| Compound | Space group | Case | expt. | Theory | Remark | Result |
|---|---|---|---|---|---|---|
| KTaI6 (potassium tantalum iodide) | C2/m | - | - | MGGAC | - | hole mass (harmonic mean over directions) 1.680 m_e |
| Ge2Nb2O7 | C2/m | - | - | r2SCAN | - | hole mass (harmonic mean over directions) 0.755 m_e |
| Xe | P63/mmc | - | - | GLLB-SC | - | hole mass (harmonic mean over directions) 2.484 m_e |
| Zn3In2Se6 (zinc indium selenide) | R3 | - | - | r2SCAN | - | hole mass (harmonic mean over directions) 0.391 m_e |
| ScBi3Sb2Te9 | P3m1 | - | - | r2SCAN+D3(BJ) | - | hole mass (harmonic mean over directions) 0.209 m_e |
| Mg7S5Se2 | R-3m | under biaxial strain of -2.4% in the (0001) plane, other dimensions fixed | - | mBJ | - | hole mass (harmonic mean over directions) 0.578 m_e |
| tetragonal perovskite SrSnO3 | - | ε_[110] = -3.6%, uniaxial | - | rMS-RPBEl | doubtful | hole mass (harmonic mean over directions) 1.426 m_e |
| CsK3S2 | P-4m2 | on the lattice of CsRb3S2 | - | TASK | - | hole mass (harmonic mean over directions) 3.013 m_e |
| AsSI | P-1 | - | - | LDA | - | hole mass (harmonic mean over directions) 0.787 m_e |
| SrC2 (strontium carbide) | C2/m | - | - | PBEsol | doubtful | hole mass (harmonic mean over directions) 2.851 m_e |
| 15R-ZnS | R3m | -0.75% uniaxial strain along [0001] | unstrained ZnS (phase not stated): hole mass 0.59 m_e | vdW-DF-C09 | - | hole mass (harmonic mean over directions) 0.399 m_e |
| Mg3SnSi2O8 | C2/m | (100) biaxial strain, ε = -2% | - | PBEsol | doubtful | hole mass (harmonic mean over directions) 2.380 m_e |
| ordered In0.5Al0.5P | P-4m2 | under an applied pressure of 2 GPa | - | LDA | - | hole mass (harmonic mean over directions) 0.251 m_e |
| La5AgS8 (lanthanum silver sulfide) | I-4 | - | - | PBEsol | doubtful | hole mass (harmonic mean over directions) 1.136 m_e |
| SnZrO3 (tin zirconium oxide) | P4mm | ε_[110] = +1%, uniaxial | - | r2SCAN | - | hole mass (harmonic mean over directions) 0.554 m_e |
| ordered Zr0.5Ti0.5PdSi | R3m | (11-20) biaxial strain, ε = +0.8% | - | PBEsol | - | hole mass (harmonic mean over directions) 0.761 m_e; median energy of the optical transitions 2.571 eV; energy relative to the unstrained cell 1.721 meV/atom; mean in-plane stress, positive in tension 2.046 GPa |
| CaN6 (calcium nitride) | Fddd | (100) biaxial strain, ε = -1.2% | - | HSE06 | doubtful | hole mass (harmonic mean over directions) 3.657 m_e |
| Al2PoTe2 | Imm2 | - | - | PBEsol | - | hole mass (harmonic mean over directions) 0.524 m_e; shear modulus (Hill average) 15.87 GPa; Young's modulus (Hill average) 39.70 GPa; Poisson's ratio (Hill average) 0.251; longitudinal speed of sound in a polycrystal 2.982 km/s |
| Mg4Ge3Se5Te2 | R3m | under biaxial strain of -3% in the (0001) plane, other dimensions fixed | - | r2SCAN | - | hole mass (harmonic mean over directions) 0.689 m_e; energy relative to the unstrained cell 20.36 meV/atom; mean in-plane stress, positive in tension -5.001 GPa |
| C5H5BO4 | P21/c | (001) biaxial strain, ε = +2.4% | - | vdW-DF | - | hole mass (harmonic mean over directions) 2.868 m_e |
| CsNa2SbSe4 | I-42m | uniaxial ε_[100] = +1.6%, ε⊥ = 0 | - | PBEsol | - | hole mass (harmonic mean over directions) 2.005 m_e; energy relative to the unstrained cell 0.871 meV/atom; uniaxial stress, positive in tension 0.577 GPa |
| SeF6 | Im-3m | under an applied pressure of 6 GPa | - | vdW-DF | doubtful | hole mass (harmonic mean over directions) 4.746 m_e |
| Na2SiMoN4 | I-4 | (001) biaxial strain, ε = +1.5% | - | PBEsol | doubtful | hole mass (harmonic mean over directions) 1.628 m_e |
| SiH8 | I-4m2 | - | - | vdW-DF-C09 | - | hole mass (harmonic mean over directions) 3.937 m_e |